Simulation summary

1. α-AlF$_{3}$(01-12), five-coordinated site, ligand transfer F* + Ga(NMe2)3 → NMe2* + GaF(NMe2)2, which hands NMe2 to a top Al atom (originally bonded to 5 F), lateral cell area of 1.92 nm²: rev-vdW-DF2//r2SCAN+rVV10 (remark: r2SCAN+rVV10 missed its lab check on barriers; a higher saddle may lie on the way; a lower path may exist; other bonds change too; the saddle may be that of another motion) overall activation energy with desorption included, taken as the largest climb from any state to a later one 3.49 eV
2. C out-diffusion at the Mo(111) surface, C areal density 1.9 nm⁻², from the energetically preferred site 2.15–4.3 Å below the surface to that in the top 2.15 Å: rev-vdW-DF2 (remark: this method missed its lab check) overall electronic energy barrier (w/o ZPVE) 1.64 eV, ZPE correction to the activation energy -0.04 eV, attempt frequency ν$_{0}$ (T = 300 °C) 8.6e+12 s⁻¹
3. fluorinated β-Ga2O3(010), with 11.6 F per nm², ligand transfer F* + SiHCl(CH3)2 → H* + SiFCl(CH3)2, which hands H to a top Ga atom (originally bonded to 3 F and 2 O), 1.37 nm² cell: RPBE//r2SCAN+rVV10 (remark: r2SCAN+rVV10 missed its lab check on barriers; a more strongly bound state lies off this path; the surface is metastable, as it has a lower form) overall activation energy with desorption included, taken as the largest climb from any state to a later one 0.52 eV
4. amorphous SiO2 with 2.1 OSiMe3 and 2.1 OH per nm², etch step (*O)3Si(OH) + HF(g) + HF(g) → (*O)2SiF(OH) + *OH + HF(g) (HF breaking the Si-O back bond, with a second HF as the proton's relay), at the Si that starts bonded to O at 1.60, O at 1.61, O at 1.62 and O at 1.65 Å, whose 1.60 Å bond breaks, 1.45 nm² cell: RPBE//r2SCAN+rVV10 (remark: r2SCAN+rVV10 missed its lab check on barriers; a better way to the gas may need less; a higher saddle may lie on the way; one patch of a glass that a learned potential made; one site of one small amorphous model) effective barrier (largest energy rise from an earlier to a later state along the pathway, including desorption) 1.52 eV
5. inward migration of H at the Al$_{3}$Ti(110) surface with Al termination, most weakly bound H adatom at a coverage of 10.0 atoms/nm² (7 per cell), the rest remaining adsorbed, from its most stable surface site to its most stable subsurface site within 2.15 Å of the surface: RPBE on rescaled rev-vdW-DF2 geometries (remark: not checked against measurements) overall electronic energy barrier (w/o ZPVE) 0.46 eV
6. Ru(10-10) with 1.1 Cl per nm² on its terrace, etch step *RuOCl + *Cl → RuOCl2(g) (the Ru is an adatom, and takes Cl from the terrace), 0.92 nm² cell: r2SCAN+rVV10 (remark: not checked against measurements; r2SCAN+rVV10's magnetism here may be an artefact; the open-shell product is less sure) overall activation energy with desorption included, taken as the largest climb from any state to a later one 7.27 eV
7. BaF2(111), ligand transfer F* + BCl3 → Cl* + BFCl2, which hands Cl to a top Ba atom (originally bonded to 7 F), 1.48 nm² cell: RPBE//r2SCAN+rVV10 (remark: r2SCAN+rVV10 missed its lab check on barriers; a lower path may exist; a more strongly bound state lies off this path; the saddle may be that of another motion) overall activation energy with desorption included, taken as the largest climb from any state to a later one 0.03 eV
8. upward diffusion of subsurface chlorine at the Ni/Si-terminated (111) facet of NiSi, axes b < a < c, 1.3 Cl atoms/nm², from its most stable site 2.15 to 4.3 Å deep to that on the surface: rev-vdW-DF2 (remark: not checked against measurements; a whole plane shifted sideways, so it may depend on the slab's size; metastable, as a structure with a displaced host atom lies over 1 eV lower; the saddle leads to a state with a displaced host atom) overall electronic energy barrier (w/o ZPVE) 0.02 eV
9. outward diffusion of C at the stepped Rh(211) surface, 1.4 C atoms/nm², from its most stable site up to 2.15 Å deep to that on the surface: BEEF-vdW on rescaled rev-vdW-DF2 geometries (remark: the same calculation in rev-vdW-DF2 missed its lab check) overall electronic energy barrier (w/o ZPVE) 0.75 eV
10. TiN(111), with a full layer of NH in the places of the next N, reaction N-H* + TiI4 → N-TiI3* + HI (first ligand exchange), 0.93 nm² cell: RPBE//r2SCAN+rVV10 (remark: r2SCAN+rVV10 missed its lab check on barriers; a higher saddle may lie on the way; crowded by its periodic images; no saddle was found; the path ends above the lowest product, and the step's own rise may be far lower) overall reaction barrier, maximum energy rise from any state to a subsequent state, including product desorption 0.88 eV
11. monoclinic ZrO$_{2}$(-111) bearing 4.5 bridging OH per nm² (hydroxylated), reaction O-H* + Ta(NMe2)5 → O-Ta(NMe2)4* + HNMe2 (first ligand exchange), periodic cell with a 1.33 nm² cross section: rev-vdW-DF2//r2SCAN+rVV10 (remark: r2SCAN+rVV10 missed its lab check on barriers; the path ends above the lowest product, and the step's own rise may be far lower) effective barrier with desorption included (largest climb from any state to a later one along the reaction path) 0.76 eV
12. (100) crystal plane of beta-phase ZrF$_{4}$, as a surface, ligand transfer F* + SiCl(CH3)3 → Cl* + SiF(CH3)3, which hands Cl to a top Zr atom (originally bonded to 6 F), lateral cell area of 1.54 nm²: ωB97M-V//r2SCAN+rVV10 (remark: r2SCAN+rVV10 missed its lab check on barriers; a lower path may exist; a more strongly bound state lies off this path) overall activation energy with desorption included, taken as the largest climb from any state to a later one 1.02 eV
13. clean InP(110) slab, etch step (*F)(*P)(*PF)2InF2 → the surface without it + InF3(g) (InF3 leaving; once the site has reacted with 3 F2), lateral cell area of 1.47 nm²: HSE06-D3(BJ)//r2SCAN+rVV10 (remark: not checked against measurements; a lower path may exist; it's only for a move to another site; other bonds change too; the saddle may be that of another motion) overall activation energy with desorption included, taken as the largest climb from any state to a later one 2.60 eV
14. hydroxylated α-Al$_{2}$O$_{3}$(0001), with 15.3 bridging OH per nm², reaction OH* + N2H4 → NHNH2* + H2O (surface group's replacement), periodic cell with a 1.37 nm² cross section: rev-vdW-DF2//r2SCAN+rVV10 (remark: not checked against measurements; a higher saddle may lie on the way; the path ends above the lowest product, and the step's own rise may be far lower; the product isn't quite the equation's) effective barrier with desorption included (largest climb from any state to a later one along the reaction path) 3.34 eV
15. inward migration of N at the PtSi(011) surface with Si termination, in the b < a < c setting, N surface density 1.3 atoms/nm², from the most stable site in the top 2.37 Å to the most stable site 2.37 to 4.73 Å below the surface: BEEF-vdW on rescaled rev-vdW-DF2 geometries (remark: not checked against measurements; a whole plane shifted sideways, so it may depend on the slab's size) overall electronic energy barrier (w/o ZPVE) 1.33 eV
16. inward diffusion of H at the Al-terminated γ-TiAl(110) surface, indices of the four-atom cell, the most weakly bound atom of an adsorbed layer of 10.2 H atoms/nm² (7 per cell), with the others left on the surface, from its most stable site on the surface to that up to 2.15 Å deep: r2SCAN+rVV10 on rescaled rev-vdW-DF2 geometries (remark: not checked against measurements; the slab may have a lower magnetic state) overall electronic energy barrier (w/o ZPVE) 1.03 eV
17. fluorinated wz-ZnO(10-10), 11.9 F nm⁻², ligand transfer F* + GeCl4 → Cl* + GeFCl3, which hands Cl to a top Zn atom (originally bonded to 4 F and 1 O), lateral cell area of 1.34 nm²: ωB97M-V//r2SCAN+rVV10 (remark: r2SCAN+rVV10 missed its lab check on barriers; a more strongly bound state lies off this path; the surface is metastable, as it has a lower form) overall activation energy with desorption included, taken as the largest climb from any state to a later one 0.56 eV
18. H-terminated Ge(110) (one H per surface Ge atom), etch step (*Ge)(*GeH)2Ge• + ClF3(g) → (*Ge)(*GeH)2GeF + ClF2(g) (the dangling bond taking F from ClF3), periodic slab with a lateral area of 1.36 nm²: HSE06-D3(BJ)//r2SCAN+rVV10 (remark: this method missed its lab check on barriers; a structure isn't fully relaxed; no saddle was found; other bonds change too; semilocal DFT tends to lower or remove radicals' barriers) effective barrier (largest energy rise from an earlier to a later state along the pathway, including desorption) 2.09 eV
19. β-Si$_{3}$N$_{4}$(0001) substrate with reactive-site densities of 6.0 NH$_{2}$/nm² and 6.0 NH/nm², reaction N-H* + N-SiH2Cl* → (N)2SiH2* + HCl (later ligand exchange; following N-H* + SiH2Cl2 → N-SiH2Cl* + HCl; the grafted Si is bonded to one NH of the surface), 1.50 nm² slab cell: HSE06-D3(BJ)//r2SCAN+rVV10 (remark: r2SCAN+rVV10 missed its lab check on barriers; may be largely strain; other bonds change too; the path ends above the lowest product, and the step's own rise may be far lower) overall reaction barrier, maximum energy rise from any state to a subsequent state, including product desorption 1.93 eV
20. inward diffusion of Cl at the Ti(0001) surface, 1.9 Cl atoms/nm², from its most stable site on the surface to that up to 2.15 Å deep: BEEF-vdW on rescaled rev-vdW-DF2 geometries (remark: not checked against measurements; magnetic, but relaxed without spin) overall electronic energy barrier (w/o ZPVE) 3.48 eV
21. MgF$_{2}$(110), ligand transfer F* + SOCl2 → Cl* + SOFCl, which hands Cl to a top Mg atom (originally bonded to 5 F), lateral cell area of 1.58 nm²: rev-vdW-DF2//r2SCAN+rVV10 (remark: r2SCAN+rVV10 missed its lab check on barriers; a lower path may exist; the product has a lower form) overall activation energy with desorption included, taken as the largest climb from any state to a later one 2.12 eV
22. monoclinic HfO$_{2}$(001) after amination, with 3.8 bridging NH$_{2}$ and 3.8 bridging OH per nm², etch step *Hf + *OH + HF(g) + NH3(g) → *Hf-F + H2O(g) + NH3(g) (HF turning OH into H2O, with NH3 as the proton's relay), lateral cell area of 1.06 nm²: rev-vdW-DF2//r2SCAN+rVV10 (remark: not checked against measurements; a higher saddle may lie on the way; other bonds change too; the barrier may be largely the molecule's release from another site; the path doesn't form the gaseous product; the surface is metastable, as it has a lower form) overall activation energy with desorption included, taken as the largest climb from any state to a later one 1.33 eV
23. F out-diffusion at the Cu(100) surface, 1.7 fluorine atoms per square nanometre, from its most stable site 2.15 to 4.3 Å down to its most stable site on the surface: BEEF-vdW on rescaled rev-vdW-DF2 geometries (remark: not checked against measurements; a lower route may have been missed; the saddle leads to a state with a displaced host atom) overall electronic energy barrier (w/o ZPVE) 0.03 eV
24. HfF$_{4}$(100), ligand transfer F* + HBr → Br* + HF, which hands Br to a top Hf atom (originally bonded to 6 F), lateral cell area of 1.52 nm²: HSE06-D3(BJ)//r2SCAN+rVV10 (remark: r2SCAN+rVV10 missed its lab check on barriers; a lower path may exist; a more strongly bound state lies off this path) overall activation energy with desorption included, taken as the largest climb from any state to a later one 0.72 eV
25. N out-diffusion at the Nb(110) surface, N areal density 1.6 nm⁻², from the energetically preferred site 2.15–4.3 Å below the surface to that in the top 2.15 Å: rev-vdW-DF2 (remark: this method missed its lab check) overall electronic energy barrier (w/o ZPVE) 1.89 eV, ZPE correction to the activation energy -0.03 eV, attempt frequency ν$_{0}$ (T = 300 °C) 8.6e+12 s⁻¹
26. six-coordinated surface site of ScF$_{3}$(100), ligand transfer F* + SiCl2(CH3)2 → Cl* + SiFCl(CH3)2, which hands Cl to a top Sc atom (originally bonded to 6 F), lateral cell area of 1.62 nm²: r2SCAN+rVV10 (remark: this method missed its lab check on barriers; a lower path may exist; a more strongly bound state lies off this path; other bonds change too; the barrier may be largely the molecule's release from another site; the saddle covers only part of the step) overall activation energy with desorption included, taken as the largest climb from any state to a later one 1.03 eV
27. clean (110) facet of In$_{0.5}$Ga$_{0.5}$As, etch step *Ga + *AsH2 + HBr(g) → *Ga-Br + AsH3(g) (HBr turning AsH2 into AsH3, with its Br going to Ga; once the site has reacted with 2 HBr), periodic slab with a lateral area of 1.46 nm²: r2SCAN+rVV10 (remark: not checked against measurements; a better way to the gas may need less; a higher saddle may lie on the way; a lower path may exist; includes a rearrangement after desorption; the alloy is an ordered stand-in) effective barrier (largest energy rise from an earlier to a later state along the pathway, including desorption) 0.79 eV
28. hydrogen-terminated 4H-SiC(0001) with one Si-H bond per top-layer Si atom, etch step (*C)3Si• + XeF2(g) → (*C)3SiF + XeF(g) (the dangling bond taking F from XeF2), periodic slab with a lateral area of 0.98 nm²: HSE06-D3(BJ)//r2SCAN+rVV10 with a ωB97M-V cluster correction (remark: r2SCAN+rVV10 missed its lab check on barriers; no saddle was found; on the hexagonally stacked one of this polytype's two terraces; semilocal DFT tends to lower or remove radicals' barriers) effective barrier (largest energy rise from an earlier to a later state along the pathway, including desorption) 0.18 eV
29. Ni(111) with a terrace Br density of 1.2 per nm², etch step *Ni + *Br → NiBr(g) (the Ni is an adatom, and takes Br from the terrace), lateral cell area of 0.83 nm²: r2SCAN+rVV10 (remark: not checked against measurements; the open-shell product is less sure) overall activation energy with desorption included, taken as the largest climb from any state to a later one 3.69 eV
30. hydroxylated (001) surface of anatase TiO$_{2}$, bearing 4.7 terminal OH groups per square nanometre, reaction O-H* + MgCp2 → O-Mg(C5H5)* + CpH (first ligand exchange), 1.28 nm² slab cell: HSE06-D3(BJ)//r2SCAN+rVV10 (remark: r2SCAN+rVV10 missed its lab check on barriers; the path ends above the lowest product, and the step's own rise may be far lower) overall reaction barrier, maximum energy rise from any state to a subsequent state, including product desorption 0.45 eV
31. indiffusion of atomic nitrogen at the cobalt/silicon-terminated CoSi(100) surface, 1.3 N nm⁻², initial state: lowest-energy site ≤ 2.15 Å deep, final state: lowest-energy site 2.15–4.3 Å deep: rev-vdW-DF2 (remark: not checked against measurements; a lower route may have been missed) overall electronic energy barrier (w/o ZPVE) 1.69 eV, ZPE correction to the activation energy -0.03 eV, attempt frequency ν$_{0}$ (T = 300 °C) 9.5e+12 s⁻¹
32. outward diffusion of carbon at the Si/Ti-terminated C54-TiSi$_{2}$(131) surface, axes a < b < c, 1.4 C atoms/nm², from its most stable site 2.15 to 4.3 Å deep to that up to 2.15 Å deep: rev-vdW-DF2 (remark: not checked against measurements) overall electronic energy barrier (w/o ZPVE) 0.63 eV, ZPE correction to the activation energy -0.03 eV, attempt frequency ν$_{0}$ (T = 300 °C) 8.5e+12 s⁻¹